trigonal La2Pt6Si [P-3m1, no. 164] | r²SCAN | mean ε2 over 800–2500 nm (interband only, no Drude term): 31
orthorhombic Ge2PdY [Immm, no. 71] | r²SCAN | mean ε2 over 800–2500 nm (interband only, no Drude term): 28
Nb2Ru5SnB2 [P4/mbm] | r²SCAN | mean ε2 over 800–2500 nm (interband only, no Drude term): 18
trigonal GaLa2Pd6 [P-3m1, no. 164] | r²SCAN | mean ε2 over 800–2500 nm (interband only, no Drude term): 22
tetragonal AlSnSrZn2 [I4mm, no. 107] | r²SCAN | mean ε2 over 800–2500 nm (interband only, no Drude term): 24
monoclinic Au6Ga2Sr [C2/m, no. 12] | r²SCAN | mean ε2 over 800–2500 nm (interband only, no Drude term): 44
hexagonal Rh9Si2Y3Zn3 [P-62m, no. 189] | r²SCAN | mean ε2 over 800–2500 nm (interband only, no Drude term): 42
tetragonal CoCr4V5 [P4/mmm, no. 123] | r²SCAN | mean ε2 over 800–2500 nm (interband only, no Drude term): 26
tetragonal Cu3MgSb4Sr2 [P-4m2, no. 115] | r²SCAN | mean ε2 over 800–2500 nm (interband only, no Drude term): 4.0
tetragonal Cu3Ge4InLa2 [P-4m2, no. 115] | r²SCAN | mean ε2 over 800–2500 nm (interband only, no Drude term): 32
hexagonal ClLa2Tc2 [P6_3/mmc, no. 194] | r2SCAN+rVV10 | mean ε2 over 800–2500 nm (interband only, no Drude term): 22
Rh2ZnGa [Pmma] | r²SCAN | mean ε2 over 800–2500 nm (interband only, no Drude term): 17
monoclinic As2SSc6Te3 [C2/m, no. 12] | r²SCAN | mean ε2 over 800–2500 nm (interband only, no Drude term): 11
monoclinic Ga4Y [P2_1/m, no. 11] | r²SCAN | mean ε2 over 800–2500 nm (interband only, no Drude term): 28
monoclinic Ag4Au3Ga2 [C2/m, no. 12] | r²SCAN | mean ε2 over 800–2500 nm (interband only, no Drude term): 48
tetragonal ordered Mn3Ge0.5Si0.5 [P4/mmm, no. 123] | r²SCAN | mean ε2 over 800–2500 nm (interband only, no Drude term): 46
tetragonal AgAs3Pt4Sr2 [P-4m2, no. 115] | r²SCAN | mean ε2 over 800–2500 nm (interband only, no Drude term): 18
tetragonal AgAlTi2 [P4/mmm, no. 123] | r²SCAN | mean ε2 over 800–2500 nm (interband only, no Drude term): 28
cubic AlF6Sr [Fm-3m, no. 225] | r²SCAN | mean ε2 over 800–2500 nm (interband only, no Drude term): 1.9
beta′-RuTa | r²SCAN | mean ε2 over 800–2500 nm (interband only, no Drude term): 17
tetragonal BaGa2RhZn [P4/mmm, no. 123] | r²SCAN | mean ε2 over 800–2500 nm (interband only, no Drude term): 8.2
orthorhombic Mo6VW5 [Immm, no. 71] | r²SCAN | mean ε2 over 800–2500 nm (interband only, no Drude term): 27
tetragonal BPdRh2Sc [P4/mmm, no. 123] | r²SCAN | mean ε2 over 800–2500 nm (interband only, no Drude term): 23
La4GeSe3 [I4/mmm] | r2SCAN+rVV10 | mean ε2 over 800–2500 nm (interband only, no Drude term): 5.4
tetragonal CScSnY2 [P4/mmm, no. 123] | r²SCAN | mean ε2 over 800–2500 nm (interband only, no Drude term): 11
cubic AuInLi2 [F-43m, no. 216] | r²SCAN | mean ε2 over 800–2500 nm (interband only, no Drude term): 20
tetragonal AgDySb2 [P4/nmm, no. 129] | r²SCAN | mean ε2 over 800–2500 nm (interband only, no Drude term): 17
tetragonal Al3LiNi4 [P4/mmm, no. 123] | r²SCAN | mean ε2 over 800–2500 nm (interband only, no Drude term): 21
tetragonal Al5CoNb [P4/mmm, no. 123] | r²SCAN | mean ε2 over 800–2500 nm (interband only, no Drude term): 16
ThCr2Si2-type Ir2Si2Y | r²SCAN | mean ε2 over 800–2500 nm (interband only, no Drude term): 23
tetragonal AuCo2Ti3 [P4/mmm, no. 123] | r²SCAN | mean ε2 over 800–2500 nm (interband only, no Drude term): 35
TiPd8Al2 [C2/m] | r²SCAN | mean ε2 over 800–2500 nm (interband only, no Drude term): 44